Calculated properties

crystal	space group	case	method	remark	result
Cu3Al	Pmmn	freestanding (010) thin film (t = 0.64 nm), with the a axis shorter than b, 5 atomic layers, both faces Al/Cu-terminated, 300 K, current along [100]	r2SCAN	not checked against measurements	ballistic conductance per width (Fermi level shifted by -0.2 eV) 9.16 G₀/nm; ballistic conductance per width (Fermi level shifted by -0.1 eV) 9.53 G₀/nm; ballistic conductance per width (Fermi level shifted by +0.1 eV) 8.64 G₀/nm; ballistic conductance per width (Fermi level shifted by +0.2 eV) 8.28 G₀/nm
a single Sb adatom on bare WC(0001), ending in W	-	-	r²SCAN+rVV10	-	distance to the nearest W atom (at the easiest hop's saddle) 2.61 Å; height above the clean surface's outermost atom (at the easiest hop's saddle) 2.25 Å; Bader charge (at the easiest hop's saddle) -0.34 e; magnitude of its Hirshfeld spin moment (at the easiest hop's saddle) 0.00 μB
gaseous ZnMe	-	name: methylzinc	binary-encounter-Bethe (BEB) theory on G0W0 levels//ωB97X-D3(BJ)	not checked against measurements	total electron-impact ionization cross section at 50 eV 6.61 Å²; total electron-impact ionization cross section at 70 eV 6.91 Å²; total electron-impact ionization cross section at 100 eV 6.76 Å²; total electron-impact ionization cross section at 200 eV 5.64 Å²; total electron-impact ionization cross section at 500 eV 3.64 Å²; total electron-impact ionization cross section at 1000 eV 2.34 Å²
α-cristobalite SiO2(101) with 4.9 single silanols per nm²	-	gain peak (mostly the O-H stretch of hydrogen-bonded OH bonded to Si; the higher in wavenumber of 2 such) in the infrared difference spectrum (after less before, reacting groups only, field normal to the surface, 20 cm-1 line width) of the step O-H* + Mo(NMe2)4 → O-Mo(NMe2)3* + HNMe2, 1.6 nm² cell	r²SCAN+rVV10	such values missed their lab check in r2SCAN+rVV10; the product may have lower forms	harmonic wavenumber 3544 cm-1
an extra Rh atom in amorphous MgAl2O4	-	mean over cells' lowest sites	HSE06 on r²SCAN geometries	not checked against measurements; a learned potential made the glass	transition level above valence band (+3/+2) 1.54 eV; transition level above valence band (+2/+1) 2.29 eV; transition level above valence band (+1/0) 3.40 eV; transition level above valence band (0/-1) 3.71 eV
gas-phase protolysis SiH3N(CH3)2 + HN(CH3)2 → SiH2(N(CH3)2)2 + H2	-	-	transition-state theory with Eckart tunneling on CCSD(T)//ωB97X-D3(BJ)	the same calculation in ωB97M-V missed its lab check on rates	log10 of the rate constant in cm³ molecule⁻¹ s⁻¹ (100 °C, high-pressure limit) -32.3; log10 of the rate constant in cm³ molecule⁻¹ s⁻¹ (200 °C, high-pressure limit) -28.8; log10 of the rate constant in cm³ molecule⁻¹ s⁻¹ (300 °C, high-pressure limit) -26.5; log10 of the rate constant in cm³ molecule⁻¹ s⁻¹ (400 °C, high-pressure limit) -24.8
CO2(ads) on bare β-phase Si3N4(0001)	-	coverage 0.67 per nm², intact	RPBE-D3//r²SCAN+rVV10	not checked against measurements; the surface is metastable, as it has a lower form	adsorption energy (negative if bound) -2.85 eV
a single In adatom at an A step (with a square microfacet) of Re(0001)	-	-	r²SCAN+rVV10	this method missed its lab check on barriers	hopping barrier on the upper terrace 0.077 eV; hopping barrier along the step's foot 0.336 eV; barrier for descending the step by a hop, from its upper edge 0.175 eV; Ehrlich-Schwoebel barrier by a hop (descent saddle less terrace saddle) 0.208 eV; barrier for descending the step by exchange, from its upper edge 0.683 eV; Ehrlich-Schwoebel barrier by exchange (descent saddle less terrace saddle) 0.715 eV
amorphous In-Ga-Zn-O (In:Ga:Zn = 2:3:1)	-	O atom (bonded to 3 In and 1 Ga; 2.94 Å from the defect) at interstitial H (charge +1; as a hydroxyl; nearest metals Ga at 2.5 Å, In at 2.6 Å, In at 2.8 Å, In at 2.8 Å and In at 3.1 Å)	r2SCAN	not checked against measurements; a learned potential made the glass; without the cell's charged background, about 0.2 eV higher per unit of positive charge; with the core hole its sign may differ	initial-state O 1s binding-energy shift (relative to its element's mean in the defect-free film) 0.03 eV; initial-state O 1s binding-energy shift (relative to the same atom without the defect) 0.01 eV
reaction Rh(acac)(cod)* → Rh(CH3C(O)CHC(CH2)O)(cod)* + H* on Rh(111) precovered with 4.5 C2H5 per nm²	-	1.57 nm² cell, acac: acetylacetonate, cod: 1,5-cyclooctadiene	RPBE//rev-vdW-DF2	the reactant is unbound in this method, so this means little	activation barrier from the adsorbed reactant 1.78 eV
β-Ga2O3	C2/m	C on O's site next to S on O's site, charge 0, on the O site with 3 Ga at 1.84 to 1.94 Å, atom: C with 1 S at 1.78 Å and 3 Ga at 1.93 to 1.98 Å, part of the defect	r²SCAN ΔSCF	such values missed their lab check	initial-state part of the C 1s shift (relative to interstitial C at charge +4) -7.96 eV
Ta4N3	I4/mmm	interstitial Ni (Ni_i) diffusion, vacancy-ordered rock-salt structure	r2SCAN	-	Bader charge of Ni (at the transition state) -0.97 e; magnetic moment of Ni (at the transition state) 0 μB; relaxation volume (at the transition state) 14.5 Å³; shortest Ni-Ta distance (at the transition state) 2.12 Å; shortest Ni-N distance (at the transition state) 2.72 Å
amorphous In-Ga-Zn-O (In:Ga:Zn = 2:1:3)	-	Ga atom (bonded to 4 O at 1.84 to 1.91 Å), defect-free, quenched sample 6	HSE06 on r²SCAN geometries	such values missed their lab check; a learned potential made the glass	quadrupole coupling C_Q of ⁷¹Ga -22.1 MHz
reaction CoCp2(g) + 2 SiH2I2(g) → CoSi2(s) + 2/3 CpH(g) + 10/3 C2H2(g) + 5/3 H2(g) + 2 I2(g)	-	-	ωB97M-V with measured sublimation enthalpies and rev-vdW-DF2's formation energy of the solid	this method missed its lab check	reaction enthalpy at 298 K 6.78 eV
gaseous IrCp(CO)(py)	-	name: carbonyl(cyclopentadienyl)(pyridine)iridium	binary-encounter-Bethe (BEB) theory on G0W0 levels//ωB97X-D3(BJ)	not checked against measurements	total electron-impact ionization cross section at 50 eV 36.6 Å²; total electron-impact ionization cross section at 70 eV 38.3 Å²; total electron-impact ionization cross section at 100 eV 37.0 Å²; total electron-impact ionization cross section at 200 eV 29.3 Å²; total electron-impact ionization cross section at 500 eV 17.2 Å²; total electron-impact ionization cross section at 1000 eV 10.4 Å²
CO2 adsorbed on Al-terminated NiAl(100)	-	-	detailed balance with unit sticking on optB88-vdW//rev-vdW-DF2	the same calculation in rev-vdW-DF2 missed its lab check on binding energies	log10 of the desorption rate constant in s⁻¹ (200 °C) -6.8; log10 of the desorption rate constant in s⁻¹ (300 °C) -2.8; log10 of the desorption rate constant in s⁻¹ (400 °C) 0.1